Q: What does DFT (PBEsol) give for Au2Cu2SnBi (I4mm) (remark: without LO-TO splitting)?
A: The top optical phonon is 192 cm⁻¹.

Q: What does DFT (PBEsol) give for Y2CuAg (Amm2)?
A: The lowest optical phonon at the zone centre (negative if imaginary) is 99.34 cm⁻¹.

Q: What does r2SCAN+SOC give for ScPd2Cu (I4/mmm)?
A: The density of states within about 0.2 eV of the Fermi level is 0.302 states/eV per atom and the mean Fermi velocity is 6.765 10⁵ m/s.

Q: What does DFT-LDA give for Sn2SiC (P3m1) ([0001] axis strained by +2%, remaining dimensions unchanged)?
A: The density of states within about 0.2 eV of the Fermi level is 0.206 states/eV per atom.

Task: estimate the LDA (VWN) result for TaNb2W3 (P4/mmm).
Answer: density of states within about 0.4 eV of the Fermi level 0.719 states/eV per atom

Q: What does PET-OMAD-S (machine-learned potential) give for Ge3C (P-4m2)?
A: The elastic constant C44 is 78.39 GPa, the Poisson's ratio (Hill average) is 0.265, the Vickers hardness (empirical estimate) is 8.674 GPa, the longitudinal speed of sound in a polycrystal is 5.626 km/s, the transverse speed of sound in a polycrystal is 3.179 km/s and the elastic Debye temperature is 411.1 K.

Task: estimate the HSE06 hybrid DFT result for K2ZnGeCl6 (R3) (remark: doubtful: two programs disagree under PBEsol).
Answer: calculated band gap 4.86 eV

Task: estimate the vdW-DF-cx result for Rb3BiF6 (R3).
Answer: energy of formation -2.91 eV per atom

Q: What does r2SCAN meta-GGA give for ordered CaAl0.5In1.5O4 (Pm)?
A: The mean distance from Al to its 6 nearest neighbours is 1.973 Å and the mean distance from In to its 6 nearest neighbours is 2.164 Å.

Task: estimate the DFT (PBEsol) result for AlWN3 (P2_1/m).
Answer: elastic Debye temperature 334.2 K

Q: What does r2SCAN meta-GGA give for ZrMo2N3 (R32)?
A: The resistivity from phonons at 300 K (in the basal plane) is 45.33 μΩ cm, the resistivity from phonons at 300 K (along c) is 284.0 μΩ cm, the electron-phonon coupling constant λ is 0.621 and the electrons' mean free path at 300 K is 2.777 nm.

Q: What does HISS give for Pb4Zr3O10 (I4/mmm)?
A: The calculated band gap is 3.60 eV.

Q: What does HSE06 hybrid DFT give for Cu2SiS3 (Imm2) (remark: doubtful)?
A: The hole mass (harmonic mean over directions) is 1.060 m_e.

Q: What does HSE03 give for RbSbTe2 (R3m) (on the lattice of KSbTe2)?
A: The calculated smallest direct gap is 1.521 eV.

Q: What does r2SCAN+SOC give for Ti2NbPd (Fm-3m)?
A: The calculated band gap is 0.00 eV.

Task: estimate the PET-OMat-S (machine-learned potential) result for BaSrMgIn (F-43m) (remark: without LO-TO splitting).
Answer: top optical phonon 142 cm⁻¹